Simulation summary

Q: What does r2SCAN meta-GGA give for Ti₂CN (No. 123)?
A: The DOS within ~0.2 eV of E_F is 0.305 states/eV per atom and the avg. Fermi velocity v_F is 6.240 10⁵ m/s.

Q: What does rev-vdW-DF2 give for SnCd3Se2Te2 (Pm) (on the lattice of SnGe3Se2Te2)?
A: The DOS within ~0.2 eV of E_F is 0.228 states/eV per atom.

Task: estimate the GGA-PBEsol result for Al₃Ag (No. 221) (on the lattice of Pt3Ag).
Answer: DOS within ~0.2 eV of E_F 0.336 states/eV per atom, avg. Fermi velocity v_F 12.69 10⁵ m/s, G_VRH 35.60 GPa, Hill Young's modulus E_H 97.63 GPa, second-order elastic constant C11 201.9 GPa and second-order elastic constant C12 88.68 GPa

Q: What does LDA+SOC give for Pb₂HgSn₂Te₅ (No. 99)?
A: The DOS within ~0.2 eV of E_F is 0.353 states/eV per atom.

Q: What does DFT-LDA give for WVCN (No. 10)?
A: The DOS within ~0.2 eV of E_F is 0.326 states/eV per atom.

Task: estimate the GGA-PBE result for Co2Ag2AlAs (P3m1) (+3% uniaxial strain along [0001]).
Answer: DOS within ~0.2 eV of E_F 0.703 states/eV per atom, elastic strain energy 2.257 meV atom⁻¹ and uniaxial stress (+ tensile, − compressive) 1.531 GPa

Task: estimate the GGA-PBE result for PtRu₅ (No. 164).
Answer: DOS within ~0.2 eV of E_F 1.030 states/eV per atom

Task: estimate the r2SCAN meta-GGA result for InAuSb₂ (No. 156).
Answer: DOS within ~0.2 eV of E_F 0.509 states/eV per atom and avg. Fermi velocity v_F 6.726 10⁵ m/s

Task: estimate the r2SCAN meta-GGA result for Co₄InTl (No. 187) (at 2 GPa).
Answer: DOS within ~0.2 eV of E_F 1.205 states/eV per atom, spin polarization around the Fermi energy -73.03 % and maximum site-projected spin moment 1.928 μ_B

Q: What does PBE+D3(BJ) give for Au₄InAg (No. 146)?
A: The DOS within ~0.2 eV of E_F is 0.292 states/eV per atom.

Q: What does GGA-PBE give for GeSn₈C (No. 44)?
A: The DOS within ~0.2 eV of E_F is 0.208 states/eV per atom.

Q: What does GGA-PBE give for PrYAl4 (F-43m) (+1% biaxial strain in the (001) plane)?
A: The DOS within ~0.2 eV of E_F is 1.726 states/eV per atom, the spin polarization around the Fermi energy is 61.51 %, the maximum site-projected spin moment is 2.041 μ_B and the mean in-plane normal stress in the tension-positive convention is 1.617 GPa.

Q: What does WC give for Cu₂GaN₂I (No. 119)?
A: The DOS within ~0.2 eV of E_F is 0.380 states/eV per atom.

Q: What does rSCAN give for TiMoGe2 (P-6m2) (+1.6% biaxial strain in the (0001) plane)?
A: The DOS within ~0.2 eV of E_F is 0.617 states/eV per atom and the avg. Fermi velocity v_F is 3.811 10⁵ m/s.

Task: estimate the r2SCAN meta-GGA result for ordered Zr₀.₅Ti₀.₅N (No. 166) (+3% biaxial strain in the (0001) plane).
Answer: DOS within ~0.2 eV of E_F 0.368 states/eV per atom

Task: estimate the GGA-PBE result for TaWN₂ (No. 25).
Answer: DOS within ~0.2 eV of E_F 0.403 states/eV per atom, avg. Fermi velocity v_F 5.036 10⁵ m/s, isotropically averaged Drude plasma energy 5.290 eV and orientationally averaged ρλ figure of merit 9.904 10⁻¹⁶ Ω m²